According to r2SCAN+rVV10, Ca₂ThN₂ [R-3m] has a crystallographic density D_x of 5.38 g cm⁻³, an energy relative to the most stable decomposition products of 64 meV per atom, a cohesive energy per atom of 5.37 eV/atom and a Fermi-level density of states of 0.43 per eV per atom.